* germanium dangling bond with two Si back-bonds and one Ge back-bond near the SiO₂/Si₀.₅Ge₀.₅(001) interface, Si₀.₅Ge₀.₅ relaxed, 0.5 Å into the Si0.5Ge0.5 from interface 2, total charge 0, reaction: Ge• + HCl → Ge-Cl + H: RPBE (remark: one path at one site in one model; not checked against measurements) ΔE_rxn (separated reactants → separated products) 1.78 eV
* single Co adatom on the Zr(0001) surface: transition-state theory on PBEsol (remark: the same calculation in r2SCAN+rVV10 missed its lab check on barriers; the adatom is metastable, as it's lower once it enters or rearranges the surface; functionals disagree on its spin) per-path rate constant for hopping in the lowest-barrier direction at 25 °C 1.1e+06 s⁻¹, per-path rate constant for hopping in the lowest-barrier direction at 100 °C 2.3e+07 s⁻¹, per-path rate constant for hopping in the lowest-barrier direction at 250 °C 7e+08 s⁻¹, per-path rate constant for hopping in the lowest-barrier direction at 400 °C 4.7e+09 s⁻¹
* ZnTe (F-43m) with Ga on 6.25% of the Zn sites (1.1×10²¹ cm⁻³), periodic array of neutral dopants, at the undoped r2SCAN+rVV10 lattice, no spin-orbit coupling: r2SCAN (remark: not checked against measurements; its carriers are neither clearly free nor bound) mean energy of the minority-spin Ga s level in the conduction band (above the valence band edge) 1.96 eV, bottom of the minority-spin Ga s level in the conduction band (above the valence band edge) 1.67 eV, top of the minority-spin Ga s level in the conduction band (above the valence band edge) 2.06 eV, filling of the minority-spin Ga s level in the conduction band 3 %, share on Ga of the minority-spin Ga s level in the conduction band 30 %
* electron-impact appearance of F⁺ from gaseous WF₆(thf), with neutral WF₅(thf) and 2 e⁻ as co-products, thf: tetrahydrofuran: PBE0-D3(BJ)//ωB97X-D3(BJ) (remark: not checked against measurements) reaction threshold energy from thermochemistry at 0 K 21.13 eV
* near-interface O vacancy holding 2 H atoms at SiO₂ on (112̄0)-oriented 4H-SiC, depth in a-SiO₂ = 0.6 Å, relative to interface 1: HISS (remark: one site in one model; the passivant doesn't stay bonded at the defect; not checked against measurements) passivation energy E_pass vs. H₂ molecules at EF = Ev + Eg/2 of 4H-SiC (exothermic if negative) -1.37 eV
* R3m-phase InGaZnO₄ doped on the Zn site at As/(As + Zn) = 11.1 at.% (1.4×10²¹ As atoms/cm³), crystal with Ga and Zn in separate layers, periodic array of neutral dopants, at the undoped r2SCAN lattice, site symmetry 1: r2SCAN (remark: not checked against measurements; another form is close in energy, and other methods may prefer it) average relative lattice constant change expected on relaxing the supercell 0.422 %, lattice strain Δc/c₀ at zero stress 0.554 %, lattice strain perpendicular to the c axis upon cell relaxation 0.356 %, fractional lattice constant change divided by dopant number density 3.10 Å3, calculated bandgap variation arising from impurity-induced lattice strain alone -0.052 eV
* clean wz-ZnO(101̄0) surface, ordered monolayer of the carboxylic acid C3H6O2 (R-COOH → RCOO* + H*, R = ethyl, H* on a surface anion): rev-vdW-DF2 (remark: not checked against measurements; a small difference, which magnifies errors) ΔE per added molecule (2.98 → 3.98 molecules/nm², ΔE < 0 favorable) -1.5 eV, ΔE per added molecule (3.98 → 4.47 molecules/nm², ΔE < 0 favorable) -1.1 eV
* surface reaction N(CH₃)₃* → CH₃N(CH₂)CH₃* + H* on aluminum-terminated D023-ZrAl₃(110): RPBE//rev-vdW-DF2 (remark: not checked against measurements) reaction energy E_rxn, non-interacting separate adsorbates -0.05 eV
* ferroelectric orthorhombic HfO₂, pair made of a scandium dopant on a hafnium site and a titanium dopant on a hafnium site (ScHf–TiHf), charge 0, spin 1/2, about C1 symmetry, nucleus: Hf with 7 O at 2.02 to 2.30 Å, 2.3 Å from the atom with the most spin: r2SCAN on HSE06 geometries (remark: hardly checked against measurements for such a metal; a lower, rearranged state exists; the electron may be partly the host's own; the isotropic part lacks core polarization) ¹⁷⁷Hf isotropic hyperfine parameter a_iso -13.3 MHz, ¹⁷⁷Hf anisotropic hyperfine parameter b (A∥ = a + 2b) -0.52 MHz
* amorphous Ga-Zn mixed oxide with a molar Ga-to-Zn ratio of 2:1, O atom (of a hydroxyl; neighbours Ga at 1.86 Å (which has 4 O), Zn at 1.93 Å (4 O); H at 1.001 Å; 1.0 Å from the defect) at interstitial H (charge +1; as a hydroxyl; nearest metals Zn at 2.3 Å, Ga at 2.4 Å, Zn at 2.6 Å, Zn at 2.8 Å and Ga at 3.1 Å): LAK with a full core hole on r2SCAN geometries (remark: such values missed their lab check; a learned potential made the glass) chemical shift of the O K absorption edge onset vs. the same atom with the defect absent 1.65 eV, change in oxygen K-edge X-ray absorption centroid energy from that of the same atom without the defect 1.25 eV
* single P adatom on the Re(0001) surface: r2SCAN+rVV10 nearest-neighbor Re distance at the lowest-energy site 2.36 Å, elevation above the unadsorbed surface's outermost atom at the energetically lowest site 1.73 Å, Bader charge q in the most favorable site -0.47 e, abs(ms) of the adatom from Hirshfeld partitioning, lowest-energy adsorption site 0.00 Bohr magnetons, hcp-hollow energy minus fcc-hollow energy -0.001 eV
* Si(100)-(2×1) with two F atoms per dimer, one at each end, surface F atom (bonded to Si, and to Hf of the adsorbate; 0.1 Å above the adsorbate-free surface's top heavy atom) beside intact adsorbed HfCp(NMe2)3, surface coverage 0.85 nm⁻²: r2SCAN ΔSCF on r2SCAN+rVV10 geometries (remark: its lab check passed, but had no case like this; partly dissociated, with a bond stretched by over 18%; at best metastable, as a reacted form is lower) F 1s binding energy (referenced to the vacuum level of the adsorbate-free surface, calibrated to one measured line) 690.78 eV
* reaction TiCpCl3(g) + 7/4 Si2H6(g) → TiSi2(s) + CpH(g) + 3/2 SiCl2(g) + 19/4 H2(g): optB88-vdW//rev-vdW-DF2 (remark: this method missed its lab check, putting depositions too far uphill) ΔEel for the reaction 2.78 eV, thermodynamic driving force as ΔG of reaction at 200 °C, each gas at 1 bar 0.06 eV, thermodynamic driving force as ΔG of reaction at 300 °C, each gas at 1 bar -0.46 eV, thermodynamic driving force as ΔG of reaction at 400 °C, each gas at 1 bar -0.97 eV
* CH₃* on CsCl-structured RuSi(110), Ru/Si-terminated, precovered with 14.4 Si nm⁻², surface cell area 0.97 nm²: rev-vdW-DF2 (remark: the surface itself rearranges; the layer rearranges into a higher form than its reference, and a lower one may exist) shortest C-Si distance (adsorbate C, surface Si) 1.90 Å, adsorbate C–H bond length 1.10 Å
* bixbyite In2O3 in #206, Er atom occupying an In lattice site, C2 site of the In sublattice, net charge +2, 1x10^20 defects per cm^3, ignoring scattering by free electrons and holes: r2SCAN + T-matrix and Boltzmann transport (remark: this method missed its lab check on dopants that give free carriers; the defect's scattering is probably a little low) lattice thermal conductivity κL at 300 K including only the force-constant perturbation of the defect 11.3 W/(m·K)
* aqueous MoO₂(OH)-OMoO₂OH + H₂PO₄⁻ reaction (Mo–O cleavage, MoO₃ cluster model), 3 additional explicit water molecules, 1 M etchant, pathway in which the metal first binds the incoming group: ωB97M-V/SMD//B3LYP-D4 (remark: this method missed its lab check; includes the metal's uptake of water; the metal may hold too few waters; forms with a further bridge, which can be much lower, were left out) ΔG of the product complex vs. separated reactants (25 °C) -30.3 kJ/mol
* (001)-oriented anatase TiO₂ after surface hydroxylation (4.7 × 10¹⁴ terminal OH groups/cm²), surface O atom (bonded to H, and to C of the adsorbate; accepting an H bond from O, donating an H bond to O; 1.4 Å above the adsorbate-free surface's top heavy atom) beside reacted acetone (turned into C3H7O2 (with OH from the slab, on Ti)), surface coverage 0.78 nm⁻²: r2SCAN on r2SCAN+rVV10 geometries (remark: the real surface's full reconstruction is left out; other products may be lower) ground-state QTAIM charge of O -1.23 e, final-state partial charge on O from Bader analysis, including the charge of the core hole -0.77 e
* surface reaction Si₂H₆_ad → SiH₃SiH₂_ad + H_ad on Si-terminated MoSi₂(112) (tetragonal phase) in the presence of 5.6 coadsorbed I per nm², surface cell area 1.24 nm²: rev-vdW-DF2 (remark: the barrier may be far too high, as the path may not begin at the reactant's lowest pose; the surface itself rearranges; the layer rearranges into a higher form than its reference, and a lower one may exist; the search may have missed a lower arrangement of the layer) Si–H distance in the transition state, breaking bond 2.12 Å, magnitude of the imaginary vibrational wavenumber at the saddle point, slab kept rigid 433 1/cm, net adsorbate charge at the transition state from Bader analysis -0.25 e, zero-point energy correction to the forward activation energy -0.04 eV
* fluorine-passivated β-Ga₂O₃(010) with 11.6 fluorine atoms per nm², ligand transfer F* + AlCl(CH3)2 → Cl* + AlF(CH3)2, which hands Cl to a top Ga atom (originally bonded to 3 F and 2 O), 1.37 nm² surface cell: ωB97M-V//r2SCAN+rVV10 (remark: not checked against measurements; the surface is metastable, as it has a lower form) E_ads before reaction (negative = bound) -2.32 eV, reaction energy from the separated reactants to the adsorbed products, before desorption -2.23 eV
* gaseous MeNO2, name: nitromethane: G0W0@ωB97X-D3(BJ)//ωB97X-D3(BJ) EB of occupied level 1 (numbered from the HOMO, degenerate levels grouped) 11.8 eV, EB of occupied level 2 (numbered from the HOMO, degenerate levels grouped) 12.0 eV, EB of occupied level 3 (numbered from the HOMO, degenerate levels grouped) 15.5 eV, EB of occupied level 4 (numbered from the HOMO, degenerate levels grouped) 16.2 eV, EB of occupied level 5 (numbered from the HOMO, degenerate levels grouped) 18.0 eV, EB of occupied level 6 (numbered from the HOMO, degenerate levels grouped) 18.5 eV
* β-Si₃N₄, pair made of a carbon dopant on a silicon site and the nitrogen vacancy (CSi–VN), at the N site with 3 Si neighbors (average distance 1.73 Å), spin moment 0 μB in the +1 charge state and 1 μB in the 0 charge state: DD-r2SCAN (remark: such values missed their lab check) PL FWHM (0 K, electron capture, initial charge +1) 0.57 eV, photoluminescence linewidth at 0 K for recombination of a valence-band hole with the defect in charge state 0 0.81 eV
* WC in P-6m2, P migration by the interstitial mechanism, at rest P takes a site of C and pushes that atom out, in the slowest direction, along [001]: r2SCAN + harmonic transition-state theory (remark: not checked against measurements; the small cell strains the interstitial, raising its energy; the small cell strains the saddle, raising its energy; the barrier within one plane is at rougher settings; one saddle of the network is mostly a move of host atoms, with an assumed prefactor; one hop wasn't confirmed by a DFT saddle, so a barrier may be higher; most of the impurity would be trapped at vacancies, so a measured diffusivity would be lower) log10 of the diffusion coefficient in m²/s at 100 °C -66.8, log10 of the diffusion coefficient in m²/s at 400 °C -40.1, log10 of the diffusion coefficient in m²/s at 800 °C -27.7, activation energy for diffusion from the Arrhenius slope at 400 °C 4.44 eV, common logarithm of the diffusion frequency factor D₀ in m²/s at 400 °C -6.9
* elementary step AlH(dmap)* → AlH* + dmap* over the Ni(111) slab, dmap: 1-dimethylamino-2-propoxide: optB88-vdW//rev-vdW-DF2 (remark: the same calculation in rev-vdW-DF2 missed its lab check; DFT didn't follow the whole path) Ea from the adsorbed reactant 0.40 eV
* clean (111) surface of rhodium, band of the antisymmetric C-H stretch of CH3 bonded to C (the 3rd highest in wavenumber of 3 such; one mode per cell) at the reacting site after the step ZnEt2 → ZnEt* + Et*, cell area 1.0 nm²: r2SCAN+rVV10 (remark: the product may have lower forms) mean length of the bonds involved in the stretch 1.102 Å, longitudinal Cartesian force constant between the bonded atoms 27.1 eV/Å²